{"compound": "cubic CoNiSi", "space_group": "F-43m, #216", "method": "PBEsol", "magnetization M [μB/atom]": 0.43}
{"compound": "tetragonal ordered Mg0.5Zn0.5Se", "space_group": "P-4m2, #115", "system": "ε_biax = +0.5% in the (100) plane", "method": "LAK", "me* [m_0]": 0.19}
{"compound": "trigonal BiGaIn2P2", "space_group": "P3m1, #156", "method": "r2SCAN+D3(BJ)", "DOS within ~0.2 eV of EF [states/eV per atom]": 0.023}
{"compound": "tetragonal AlO4Ta", "space_group": "I-4m2, #119", "system": "constrained to the ScTaO4 lattice", "method": "PBE", "calculated min. direct gap [eV]": 2.558}
{"compound": "tetragonal GaMg6NZn2", "space_group": "P4/mmm, #123", "method": "PBE", "density ρ [g/cm^3]": 2.873, "average nearest-neighbor distance ⟨dNN⟩ [Å]": 2.435, "cell parameter a [Å]": 4.768, "unit cell dimension c [Å]": 9.159, "mean Ga-site bond distance (CN = 6) [Å]": 2.440}
{"compound": "Ti2Cd", "space_group": "I4/mmm", "system": "on the lattice of Hf2Cd", "method": "PBE", "Fermi-surface average of vF [10⁵ m/s]": 2.251}
{"compound": "tetragonal C2MoTa", "space_group": "P4/mmm, #123", "system": "constrained to the ZrTaC2 lattice", "method": "PBEsol", "c13 [GPa]": 93.74, "c33 [GPa]": 484.8, "c44 [GPa]": 142.5, "Poisson's ratio (Voigt–Reuss–Hill average)": 0.209, "longitudinal sound speed in the polycrystalline material [km s⁻¹]": 6.315, "isotropic aggregate VS [km s⁻¹]": 3.828}
{"compound": "SnBi2Te4", "space_group": "I-4m2", "method": "GFN1-xTB (tight binding)", "average volume per atom [Å3/atom]": 30.3}